Simulation summary

* monoclinic LiO₂ (space group P2₁/c): HSE06 conduction-band effective mass 2.80 m_e
* orthorhombic GaAsO₄ (space group Cmcm): r²SCAN conduction-band effective mass 0.33 m_e
* rhombohedral Rb₂K₂HgSb₂ (space group R3̄m): r2SCAN+rVV10 conduction-band effective mass 0.27 m_e
* tetragonal CaCe₂S₂F₄ (space group I4/mmm): r²SCAN conduction-band effective mass 0.57 m_e
* monoclinic CsY(CO₃)₂ (space group C2/c): r²SCAN conduction-band effective mass 1.20 m_e
* rhombohedral Rb₃LuCl₆ (space group R3̄): r2SCAN+rVV10 conduction-band effective mass 0.50 m_e
* Sr5(PO4)3Cl (space group P63/m): r²SCAN conduction-band effective mass 0.50 m_e
* rhombohedral Ni₅V(PO₄)₆ (space group R3): r2SCAN+U conduction-band effective mass 11.00 m_e
* monoclinic SrTeO₃·H₂O (space group P2₁/c): r2SCAN+rVV10 conduction-band effective mass 2.10 m_e
* monoclinic C₁₀H₄N₄S₄ (space group P2₁/c): r2SCAN+rVV10 conduction-band effective mass 5.00 m_e
* orthorhombic Ca₃SbAs (space group Cmce): r2SCAN+rVV10 conduction-band effective mass 0.22 m_e
* rhombohedral Li₄TmY₃Te₈ (space group R3̄m): r2SCAN+rVV10 conduction-band effective mass 0.45 m_e
* monoclinic Nb₁₅MoO₄₀F (space group C2): r²SCAN conduction-band effective mass 1.60 m_e
* monoclinic Cs₂AgH₃ (space group C2/c): r²SCAN conduction-band effective mass 0.68 m_e
* CsTlCl2 (space group R-3m): r2SCAN+rVV10 conduction-band effective mass 0.52 m_e
* monoclinic CsFeI₄ (space group P2₁/c): r2SCAN+U+rVV10 conduction-band effective mass 18.00 m_e
* triclinic C₁₁H₁₅NO (space group P1̄): r2SCAN+rVV10 conduction-band effective mass 2.20 m_e
* monoclinic AsPSe₄ (space group C2/c): r2SCAN+rVV10 conduction-band effective mass 0.93 m_e
* SnP4O12 (space group C2/c): r²SCAN conduction-band effective mass 0.68 m_e
* monoclinic CsThReN₄ (space group P2₁/m): r²SCAN conduction-band effective mass 1.40 m_e
* trigonal Mg₂VBr₆ (space group P3̄1m): r2SCAN+U+rVV10 conduction-band effective mass 5.60 m_e
* CoO2 (space group C2/m): r2SCAN+U+rVV10 conduction-band effective mass 4.00 m_e
* orthorhombic LiHgI (space group Cmcm): r2SCAN+rVV10 conduction-band effective mass 0.64 m_e
* tetragonal CaF₂ (space group P4₂/mnm): r²SCAN conduction-band effective mass 0.61 m_e
* AgCrSe2 (space group R-3m): r²SCAN conduction-band effective mass 0.66 m_e
* orthorhombic YZn₃As₃ (space group Pnma): r²SCAN conduction-band effective mass 0.30 m_e
* triclinic C₂₄H₃₄O₂S₂ (space group P1̄): r2SCAN+rVV10 conduction-band effective mass 8.70 m_e
* MgSn3Br8 (space group C222): r2SCAN+rVV10 conduction-band effective mass 0.30 m_e
* rhombohedral CuFe₂(PO₄)₃ (space group R3̄c): r2SCAN+U conduction-band effective mass 4.50 m_e
* normal spinel Mg₂TiO₄ (space group Fd3̄m): r²SCAN conduction-band effective mass 9.40 m_e
* rhombohedral Tl₆WO₁₂ (space group R3̄): r²SCAN conduction-band effective mass 0.17 m_e
* KBeAs (space group Pnma): r²SCAN conduction-band effective mass 1.00 m_e